Simulation summary

Task: estimate the GGA-PBE result for the neutral v_{Zn} defect (6-fold site) in cubic N1 Ti3 Zn3 [Fd3̄m, no. 227] (28-atom cell).
Answer: density of states N(E) averaged over approximately EF ± 0.4 eV 0.758 states/eV per atom

Task: estimate the LDA result for the Nb_{Zr} defect in hexagonal Hf1 Zr1 [P6̄m2, no. 187] (under -3% of biaxial strain in the (0001) plane, 1 in 18).
Answer: density of states N(E) averaged over approximately EF ± 0.4 eV 1.150 states/eV per atom

Task: estimate the GGA-PBE result for tetragonal Co1 Fe1 Mn2 [P4mm, no. 99].
Answer: density of states N(E) averaged over approximately EF ± 0.4 eV 1.043 states/eV per atom, spin polarization P close to the Fermi level 37.81 %, VRH shear modulus G 99.14 GPa, Young's modulus (Voigt–Reuss–Hill average) 251.7 GPa, single-crystal elastic constant C11 268.1 GPa and single-crystal elastic constant C12 132.6 GPa

Task: estimate the GGA-PBE result for rock-salt NiH.
Answer: density of states N(E) averaged over approximately EF ± 0.4 eV 0.488 states/eV per atom

Task: estimate the r²SCAN result for Ge substituting for Sb in Sc6FeSb2 [P-62m] (1 in 6).
Answer: density of states N(E) averaged over approximately EF ± 0.4 eV 0.866 states/eV per atom

Task: estimate the r²SCAN result for CrMo5Si2 [P-4m2].
Answer: density of states N(E) averaged over approximately EF ± 0.4 eV 0.521 states/eV per atom

Task: estimate the AM05 result for monoclinic Al1 Mo2 N6 W3 [Cm, no. 8].
Answer: density of states N(E) averaged over approximately EF ± 0.4 eV 0.322 states/eV per atom

Task: estimate the revTPSS result for rhombohedral Hf1 N5 Ti1 Zr3 [R3m, no. 160].
Answer: density of states N(E) averaged over approximately EF ± 0.4 eV 0.344 states/eV per atom

Task: estimate the RPBE result for the neutral v_{Cu} defect (next to 3 P) in trigonal Cu3 P1 [P3̄c1, no. 165] (24-atom cell).
Answer: density of states N(E) averaged over approximately EF ± 0.4 eV 0.178 states/eV per atom

Q: What does GGA-PBEsol give for the Mn_{Zr} defect in trigonal C3 Ta2 Zr1 [P3̄m1, no. 164] (1 in 4)?
A: The density of states N(E) averaged over approximately EF ± 0.4 eV is 0.346 states/eV per atom, the spin polarization P close to the Fermi level is 0.51 %, the net μ_spin per cell is 2.553 μB and the highest spin moment of any atom is 2.468 μB.

Q: What does WC give for Ga substituting for Si (site 3 of 5) in PbSi5Ge6 [P3m1] (20% Ga)?
A: The density of states N(E) averaged over approximately EF ± 0.4 eV is 0.168 states/eV per atom.

Task: estimate the GGA-PBE result for monoclinic Co2 Cu1 [P2/m, no. 10].
Answer: density of states N(E) averaged over approximately EF ± 0.4 eV 1.112 states/eV per atom, spin polarization P close to the Fermi level -68.62 % and highest spin moment of any atom 1.645 μB

Q: What does LAK give for Au substituting for Pd in Hf2PdAl3 [R-3m] (1 in 4)?
A: The density of states N(E) averaged over approximately EF ± 0.4 eV is 0.662 states/eV per atom.

Task: estimate the LDA result for hexagonal Mg1 Pb2 [P6̄m2, no. 187] (remark: doubtful).
Answer: density of states N(E) averaged over approximately EF ± 0.4 eV 0.377 states/eV per atom

Q: What does r²SCAN give for the Ag_{Li} defect in trigonal Li [P3̄m1, no. 164] (1 in 72)?
A: The density of states N(E) averaged over approximately EF ± 0.4 eV is 0.424 states/eV per atom.

Task: estimate the PBE+D3(BJ) result for the neutral Laᵢ defect in monoclinic Ca1 Cu4 Ge4 La1 [C2/m, no. 12] (30-atom cell).
Answer: density of states N(E) averaged over approximately EF ± 0.4 eV 0.274 states/eV per atom